DFT results

[r²SCAN ΔSCF] amorphous oxide with a metal composition of In:Ga:Zn = 2:1:2, nearest metal to an H on metal at an O vacancy holding one H (charge +1) (remark: not checked against measurements; a learned potential made the glass; some sites include a lasting rearrangement of the glass): scatter (1σ) of the core-level Zn 2p binding-energy shift (over 4 sites where that is Zn) = 0.28 eV